Compound & Space group & Case & Functional & Mean atomic volume [Å3/atom] \\
\hline
N₂TiV & R-3m & biaxial ε∥ = -1.5%, (0001) plane & PBEsol & 8.7 \\